First-principles data

1. low-density a-InGaZnO4 (ρ = 5.24 g/cm³), Zn atom (bonded to 3 O and 1 H; to 4 O without the defect; 1.98 Å from the defect) at an O vacancy holding one H (charge +1; as H on metal; the missing O was bonded to 2 Ga and 1 Zn; nearest metals Ga at 1.8 Å, Zn at 2.0 Å, Ga at 2.7 Å, Zn at 3.1 Å and Zn at 3.6 Å): DFT-r2SCAN (remark: such values missed their lab check; a learned potential made the glass) C_Q (e²qQ/h) of ⁶⁷Zn 36.3 MHz, electric field gradient asymmetry parameter 0.54